hafnium vanadium oxide (HfVO4) (I-4m2, #119) / DFT (PBE) / E_form -2.84 eV atom⁻¹
lead strontium tin oxide (PbSrSn2O6) (Fm-3m, #225) / PW91 / calculated min. direct gap 1.083 eV
B3 aluminum phosphide, +1.6% [110] uniaxial strain, lateral dimensions fixed / GW (G0W0 from PBE) / calculated min. direct gap 3.924 eV [measured: unstrained AlP (zincblende, F-43m): smallest direct gap 3.62 eV (300 K, excitonic gap, photoluminescence)]
platinum palladium nickel silicide (PtPd2NiSi4) (Pm, #6) / MACE-MPA-0 (machine-learned potential) (remark: without LO-TO splitting) / top zone-centre optical mode 374 cm⁻¹